Computed values

formula & symmetry & system & method & result \\
\hline
IrZn$_{3}$ & I4/mmm & 193Ir Mössbauer parameters & r2SCAN & electric quadrupole splitting at the iridium nucleus -0.48 mm/s; iridium electric field gradient (V$_{zz}$) -3.12 ×10²¹ V/m²; η$_{Q}$(Ir) 0.00 \\
Ir2CrGa & I4/mmm & 193Ir Mössbauer spectrum & r2SCAN & electric quadrupole splitting at the iridium nucleus 2.76 mm/s; iridium electric field gradient (V$_{zz}$) 17.9 ×10²¹ V/m²; η$_{Q}$(Ir) 0.03 \\
Th$_{2}$CoAu & P2$_{1}$/m & 197Au Mössbauer parameters & r2SCAN & electric quadrupole splitting at the gold nucleus -1.45 mm/s; gold electric field gradient (V$_{zz}$) -13.3 ×10²¹ V/m²; η$_{Q}$(Au) 0.42 \\
Lu5Ir4Ge10 & P4/mbm & 193Ir Mössbauer spectrum & r2SCAN & electric quadrupole splitting at the iridium nucleus -1.58 mm/s; iridium electric field gradient (V$_{zz}$) -9.53 ×10²¹ V/m²; η$_{Q}$(Ir) 0.67 \\
B2 MgAu & - & 197Au Mössbauer parameters & r2SCAN & electric quadrupole splitting at the gold nucleus 0.05 mm/s \\
CaIr$_{4}$Zn$_{8}$ & I4/mmm & 193Ir Mössbauer parameters & r2SCAN & electric quadrupole splitting at the iridium nucleus -4.84 mm/s; iridium electric field gradient (V$_{zz}$) -31.2 ×10²¹ V/m²; η$_{Q}$(Ir) 0.15 \\
Pt$_{2}$AuGe$_{4}$ & R$\bar{3}$m & 197Au Mössbauer parameters & r2SCAN & electric quadrupole splitting at the gold nucleus -2.44 mm/s; gold electric field gradient (V$_{zz}$) -23.0 ×10²¹ V/m²; η$_{Q}$(Au) 0.00 \\
TaAu & P4/nmm & 197Au Mössbauer parameters & r2SCAN & electric quadrupole splitting at the gold nucleus -0.50 mm/s; gold electric field gradient (V$_{zz}$) -4.71 ×10²¹ V/m²; η$_{Q}$(Au) 0.00 \\
YIr$_{4}$Ge$_{6}$ & I$\bar{4}$2m & 193Ir Mössbauer parameters & r2SCAN & electric quadrupole splitting at the iridium nucleus 1.51 mm/s; iridium electric field gradient (V$_{zz}$) 8.46 ×10²¹ V/m²; η$_{Q}$(Ir) 1 \\
Ca3Ag2Au & P4/mmm & 197Au Mössbauer spectrum & r2SCAN & electric quadrupole splitting at the gold nucleus -0.04 mm/s; gold electric field gradient (V$_{zz}$) -0.37 ×10²¹ V/m²; η$_{Q}$(Au) 0.00 \\
Sc8Cu2Au & C2/m & 197Au Mössbauer spectrum & r2SCAN & electric quadrupole splitting at the gold nucleus 1.10 mm/s; gold electric field gradient (V$_{zz}$) 10.0 ×10²¹ V/m²; η$_{Q}$(Au) 0.50 \\
TiNbNiAu & P4mm & 197Au Mössbauer spectrum & r2SCAN & electric quadrupole splitting at the gold nucleus -1.90 mm/s; gold electric field gradient (V$_{zz}$) -17.9 ×10²¹ V/m²; η$_{Q}$(Au) 0.00 \\